Calculated properties

* non-crystalline In–Ga–Zn oxide with [In]:[Ga]:[Zn] = 5:1:6, O atom (neighbours In at 2.09 Å (which has 6 O), In at 2.14 Å (4 O), In at 2.19 Å (6 O), In at 2.38 Å (6 O); 3.1 Å from the defect) at an O vacancy (charge +1; the missing O was bonded to 4 In; nearest metals In at 1.7 Å, In at 2.2 Å, In at 2.3 Å, In at 2.4 Å and Zn at 3.7 Å): HSE06 on r2SCAN geometries (remark: a learned potential made the glass; it may ionize in a larger cell; this form is never the stable one in HSE06) net s spin on the atom (in its PAW sphere) 0.006 electrons, net p spin on the atom (in its PAW sphere) 0.034 electrons
* an O vacancy in amorphous In-Ga-Zn oxide (In:Ga:Zn = 2:1:1), 171-atom sample no. 4, Fermi level at the conduction band minimum, against ½O2: HSE06 (remark: a learned potential made the glass; not checked against measurements; the highest saddle's energy is only estimated; corrected for the glass's own relaxation) lowest formation energy plus long-range migration barrier (charge +2) 2.84 eV
* F_O defect in a-In-Ga-Zn-O with a cation ratio of In:Ga:Zn = 3:2:1: DD-PBE0 (remark: a learned potential made the glass; not checked against measurements; some of its traps are shallow in r2SCAN, and may ionise in a larger cell) standard deviation over sites of the transition level (+1/-1) 0.29 eV
* single Sb atom on unsupported 1H-phase MoSe2 monolayer with a pore left by removing one Mo and its full shell of six Se, adatom at its adsorption site, supercell with 74 sheet atoms: HSE06+rVV10 on r2SCAN+rVV10 geometries highest filled level relative to the vacuum (on the atom's side) -5.60 eV, lowest empty level relative to the vacuum (on the atom's side) -5.05 eV
* non-crystalline Ga-Zn oxide of metal composition Ga:Zn = 5:1, Ga atom (bonded to 4 O; 3.22 Å from the defect) at interstitial H (charge -1; as H on metal; nearest metals Ga at 1.6 Å, Ga at 2.4 Å, Ga at 2.9 Å, Ga at 3.0 Å and Zn at 3.1 Å): LAK on r2SCAN geometries (remark: such values missed their lab check; a learned potential made the glass; usually not the lowest form at this charge; the sign means little, as η is near 1) quadrupole coupling C_Q of ⁷¹Ga 15.6 MHz
* NO adsorbed on Al/Rh-terminated RhAl(110): detailed balance with unit sticking on rev-vdW-DF2 (remark: this method missed its lab check on binding energies) log10 of the desorption rate constant in s⁻¹ (200 °C) -1.6, log10 of the desorption rate constant in s⁻¹ (300 °C) 1.5, log10 of the desorption rate constant in s⁻¹ (400 °C) 3.6
* capacitor stack at 0 V (film: wurtzite Al0.67Sc0.33N (0001), both electrodes: B-terminated TiB2 (0001)), 8 cation monolayers, alloy ordered with zigzag chains of the minor cation, misfit taken up by straining the AlB2-type TiB2, atomically abrupt interfaces, no domain walls: LDA on r2SCAN+rVV10 geometries (remark: the same calculation in HSE06 missed its lab check; the electrode is strained by up to 6.8%; an electrode reconstructed) electron barrier (interface that the polarization points away from) 1.02 eV, electron barrier (interface that the polarization points toward) 2.30 eV, hole barrier (interface that the polarization points away from) 1.95 eV, hole barrier (interface that the polarization points toward) 0.67 eV
* reaction Al(CH3CH(CH2)CH3)3* → Al(CH3CH(CH2)CH3)2* + CH3CH(CH2)CH3* on Al-terminated γ-TiAl(110): harmonic transition-state theory on r2SCAN+rVV10//rev-vdW-DF2 (remark: the same calculation in rev-vdW-DF2 missed its lab check on barriers; the slab's lower magnetic state isn't used) log10 of the forward rate constant in s⁻¹ (200 °C) 11.9, log10 of the forward rate constant in s⁻¹ (300 °C) 12.1, log10 of the forward rate constant in s⁻¹ (400 °C) 12.2, log10 of the backward rate constant in s⁻¹ (300 °C, per site at unit coverages) 8.1, log10 of the reaction probability per collision from the gas (300 °C) 0.0
* non-crystalline In-Zn oxide of metal composition In:Zn = 1:1, In atom (bonded to 4 O; to 5 O without the defect; 2.31 Å from the defect) at an O vacancy (charge +2; the missing O was bonded to 4 In; nearest metals In at 2.1 Å, In at 2.3 Å, In at 2.3 Å, In at 2.6 Å and Zn at 3.0 Å): LAK on r2SCAN geometries (remark: such values missed their lab check, which had only other elements; a learned potential made the glass; the sign means little, as η is near 1) quadrupole coupling C_Q of ¹¹⁵In 95 MHz
* Al0.75Sc0.25N, layered hexagonal, buckling suppressed by constraint, Y dopant on 8.33% of cation sites, epitaxially strained to the (0001) plane of the wurtzite phase at -2% biaxial strain, single Al32Sc12Y4N48 SQS: r2SCAN+rVV10 (remark: not checked against measurements) energy relative to the wurtzite film 419.4 meV per formula unit
* E-phase TiNiSi, relaxed using the r2SCAN functional, b the shortest axis and c the longest: LAK + Boltzmann transport with a constant mean free path (remark: not checked against measurements) transverse orbital magnetoresistance Δρ/ρ (averaged over three axes, with field times mean free path at 100 T nm) 3.7 %, transverse orbital magnetoresistance Δρ/ρ (averaged over three axes, with field times mean free path at 1000 T nm) 120 %, longitudinal orbital magnetoresistance Δρ/ρ (averaged over three axes, with field times mean free path at 100 T nm) 1.3 %, longitudinal orbital magnetoresistance Δρ/ρ (averaged over three axes, with field times mean free path at 1000 T nm) 17 %
* NH2/NH-terminated β-Si3N4(0001) (6.0 NH2 nm⁻², 6.0 NH nm⁻²), band of the N-H stretch of weakly hydrogen-bonded NH bonded to two Si (one mode per cell) at the reacting site after the step N-MoF5* + N2H4 → N-MoF4(NHNH2)* + HF (earlier: MoF6 binds at N-H and loses F as HF; one surface proton had also moved), cell area 1.5 nm²: PBEsol (remark: the product may have lower forms) mean length of the stretching bonds 1.029 Å
* dried amorphous SiO2 surface with strained, exposed Si and a free OH density of 1.4 nm⁻², O atom (bonded to C and Si, and to Si of the surface) of intact adsorbed SiMe3(OEt), surface coverage 0.69 nm⁻²: PBEsol ΔSCF on r2SCAN+rVV10 geometries (remark: not checked against measurements; one small patch, and a learned potential made the glass; the surface is metastable, as it has a lower form) core-level O 1s binding-energy shift (relative to O bonded to C and Si in gaseous SiMe3(OEt)) 2.18 eV
* wurtzite AlN with Ca on 8.33% of the cation sites and Hf on 8.33% of the cation sites, (0001) film at -2% biaxial strain, one quasi-random Al40Ca4Hf4N48 cell: r2SCAN+rVV10 (remark: not checked against measurements) longitudinal sound speed along c at open circuit 9.26 km/s
* gas-phase reaction IrCp(CO)2 + NH3 → Ir(NH2)(CO)2 + CpH: r2SCAN-D4//PBE0-D3(BJ) (remark: not checked against measurements; the saddle lies below the separated products; the barrier from the reactants' complex may be much higher) activation enthalpy at 298 K (one step, from separated reactants) 94.2 kJ/mol
* gas-phase dissociative ionization e⁻ + Ru(cod)(CO)3 → Ru(CO)3⁺ + cod + 2 e⁻, cod: 1,5-cyclooctadiene: ωB97M-V//ωB97X-D3(BJ) (remark: not checked against measurements; far from the other functionals) thermochemical threshold energy at 0 K 9.66 eV
* bare Ru(0001), ordered monolayer of the phosphonic acid C8H19O3P (R-PO(OH)2 → RPO3* + H2, R = octyl), 3.17 molecules per nm², 1 per cell: BEEF-vdW on rev-vdW-DF2 geometries (remark: this kind of calculation missed its lab check; such changes were mostly too negative) change in work function on coating -0.76 eV
* gas-phase reaction Co(CO)2(NO)(OH2) → Co(CO)2(NO) + H2O: a collision-limit estimate on ωB97M(2)//PBE0-D3(BJ) (remark: not checked against measurements) log10 of an upper bound on the high-pressure rate constant in s⁻¹ (200 °C) 10.6, log10 of an upper bound on the high-pressure rate constant in s⁻¹ (300 °C) 11.7, log10 of an upper bound on the high-pressure rate constant in s⁻¹ (400 °C) 12.4
* NiSi(111), Ni/Si-terminated: cyclo[C(CCH3)CCHCHCH]* → cyclo[C(CCH3)CCCHCH]* + H*: rev-vdW-DF2 (remark: this method missed its lab check) activation barrier from the adsorbed reactant 0.77 eV
* the reactant complex of the gas-phase oxidative addition RhCl(PF3)2 + CH3CH2I → Rh(C2H5)ClI(PF3)2, singlet: ωB97M-V//ωB97X-D3(BJ) (remark: not checked against measurements) enthalpy at 298 K relative to the separated reactants -105.7 kJ/mol
* hydrogen atom transfer from adsorbed BHN(C(CH3)(NCH(CH3)2))(CH(CH3)2) to the Co(0001) surface leaving adsorbed BN(C(CH3)(NCH(CH3)2))(CH(CH3)2): RPBE//rev-vdW-DF2 activation barrier from the adsorbed reactant 1.13 eV
* gaseous AsFCl2, name: dichlorofluoroarsine: ωB97X-D3(BJ) As-F distance 1.729 Å, As-Cl distance (center to ligand) 2.152 Å, Cl-As-Cl angle 99 degrees, Cl-As-F angle 97 degrees
* Br atom elimination from AlBr3 upon gas-phase electron capture to leave the AlBr2⁻ anion: CCSD(T)//ωB97X-D3(BJ) (remark: not checked against measurements) thermochemical threshold energy at 0 K 1.69 eV
* monolayer puckered SnS (free-standing) containing In_Sn: r2SCAN+rVV10 (remark: such values missed their lab check) transition level above valence band (+1/-1) 0.77 eV, transition level below conduction band (+1/-1) 1.10 eV, transition level relative to the vacuum level (+1/-1) -4.18 eV